First-principles data

As1 La6 P3 S2 (C2/m)
functional: r2SCAN+rVV10
principal component of the electric field gradient at the arsenic site: 1.22 ×10²¹ V/m²
arsenic electric field gradient (EFG) asymmetry parameter: 0.33
size of the As NMR quadrupolar coupling C$_Q$: 9.19 MHz
frequency of the uppermost As NQR line: 4.68 MHz
principal component of the electric field gradient at the sulfur site: 0.40 ×10²¹ V/m²
sulfur electric field gradient (EFG) asymmetry parameter: 0.60

Pd1 Rh1 Ti4 (Cmmm)
functional: r²SCAN
principal component of the electric field gradient at the rhodium site: -6.06 ×10²¹ V/m²
rhodium electric field gradient (EFG) asymmetry parameter: 0.03
principal component of the electric field gradient at the palladium site: -5.49 ×10²¹ V/m²
palladium electric field gradient (EFG) asymmetry parameter: 0.01
size of the Pd NMR quadrupolar coupling C$_Q$: 87.7 MHz
frequency of the uppermost Pd NQR line: 26.3 MHz

Cs2Ce2ScS6 (C2/m)
functional: r2SCAN+rVV10
principal component of the electric field gradient at the cesium site: -13.4 ×10²¹ V/m²
cesium electric field gradient (EFG) asymmetry parameter: 0.05
size of the Cs NMR quadrupolar coupling C$_Q$: 1.12 MHz
frequency of the uppermost Cs NQR line: 0.239 MHz
principal component of the electric field gradient at the scandium site: -0.56 ×10²¹ V/m²
scandium electric field gradient (EFG) asymmetry parameter: 1

Al1 Np1 O6 Rh1 (P4$_2$nm)
functional: r2SCAN+U
principal component of the electric field gradient at the aluminum site: -0.68 ×10²¹ V/m²
aluminum electric field gradient (EFG) asymmetry parameter: 0.32
size of the Al NMR quadrupolar coupling C$_Q$: 2.43 MHz
frequency of the uppermost Al NQR line: 0.713 MHz
principal component of the electric field gradient at the rhodium site: 3.63 ×10²¹ V/m²
rhodium electric field gradient (EFG) asymmetry parameter: 0.41

Cl1 Gd1 H2 O2 (P2$_1$/m)
functional: r²SCAN
principal component of the electric field gradient at the gadolinium site: 15.6 ×10²¹ V/m²
gadolinium electric field gradient (EFG) asymmetry parameter: 0.06
size of the Gd NMR quadrupolar coupling C$_Q$: 480 MHz
frequency of the uppermost Gd NQR line: 240 MHz
principal component of the electric field gradient at the chlorine site: -3.48 ×10²¹ V/m²
chlorine electric field gradient (EFG) asymmetry parameter: 0.78

Ga1 Te6 Th2 Tl3 (C2/m)
functional: r2SCAN+rVV10
principal component of the electric field gradient at the gallium site: 2.00 ×10²¹ V/m²
gallium electric field gradient (EFG) asymmetry parameter: 0.02
size of the Ga NMR quadrupolar coupling C$_Q$: 8.25 MHz
frequency of the uppermost Ga NQR line: 4.13 MHz
principal component of the electric field gradient at the thorium site: -7.39 ×10²¹ V/m²
thorium electric field gradient (EFG) asymmetry parameter: 0.70

LaFeSn2 (P-1)
functional: r²SCAN
principal component of the electric field gradient at the lanthanum site: -3.24 ×10²¹ V/m²
lanthanum electric field gradient (EFG) asymmetry parameter: 0.42
size of the La NMR quadrupolar coupling C$_Q$: 16.1 MHz
frequency of the uppermost La NQR line: 3.40 MHz
principal component of the electric field gradient at the iron site: 3.28 ×10²¹ V/m²
iron electric field gradient (EFG) asymmetry parameter: 0.77

Cu3 Ge4 Sr2 Zn1 (P$\bar{4}$m2)
functional: r²SCAN
principal component of the electric field gradient at the strontium site: 2.76 ×10²¹ V/m²
strontium electric field gradient (EFG) asymmetry parameter: 0.36
size of the Sr NMR quadrupolar coupling C$_Q$: 20.4 MHz
frequency of the uppermost Sr NQR line: 3.36 MHz
principal component of the electric field gradient at the zinc site: -1.39 ×10²¹ V/m²
zinc electric field gradient (EFG) asymmetry parameter: 0.00

Ga1 Mg2 Rh2 (P4/mbm)
functional: r²SCAN
principal component of the electric field gradient at the gallium site: 16.3 ×10²¹ V/m²
gallium electric field gradient (EFG) asymmetry parameter: 0.00
size of the Ga NMR quadrupolar coupling C$_Q$: 67.3 MHz
frequency of the uppermost Ga NQR line: 33.6 MHz

Ba2 Bi1 In1 Te5 (Cmc2$_1$)
functional: r2SCAN+rVV10
principal component of the electric field gradient at the bismuth site: -15.9 ×10²¹ V/m²
bismuth electric field gradient (EFG) asymmetry parameter: 0.01
size of the Bi NMR quadrupolar coupling C$_Q$: 162 MHz
frequency of the uppermost Bi NQR line: 27.0 MHz
principal component of the electric field gradient at the indium site: 5.88 ×10²¹ V/m²
indium electric field gradient (EFG) asymmetry parameter: 0.93

C1 Rh1 Ru2 Sc1 (P4/mmm)
functional: r²SCAN
principal component of the electric field gradient at the scandium site: -0.61 ×10²¹ V/m²
scandium electric field gradient (EFG) asymmetry parameter: 0.00
size of the Sc NMR quadrupolar coupling C$_Q$: 3.25 MHz
frequency of the uppermost Sc NQR line: 0.696 MHz
principal component of the electric field gradient at the ruthenium site: 5.95 ×10²¹ V/m²
ruthenium electric field gradient (EFG) asymmetry parameter: 0.46

La2 Mg1 O12 Ru3 Sr2 (P1)
functional: r²SCAN
principal component of the electric field gradient at the magnesium site: 0.08 ×10²¹ V/m²
magnesium electric field gradient (EFG) asymmetry parameter: 0.11
size of the Mg NMR quadrupolar coupling C$_Q$: 0.366 MHz
frequency of the uppermost Mg NQR line: 0.109 MHz